First-principles data

r2SCAN+rVV10 gives MgCp2 adsorbed on chlorinated monoclinic HfO2(-111), with 2.3 terminal Cl and 6.9 bridging Cl per nm² (coverage 0.76 per nm², intact) a shortest nonbonded distance from adsorbate C to surface Cl of 3.31 Å.

r2SCAN+rVV10 gives EtCOOH adsorbed on Si(100)-(2×1), with one Cl on each dimer atom (coverage 0.85 per nm², intact) (remark: at best metastable, as a reacted form is lower in r2SCAN+rVV10) a shortest nonbonded distance from adsorbate C to surface Cl of 3.27 Å.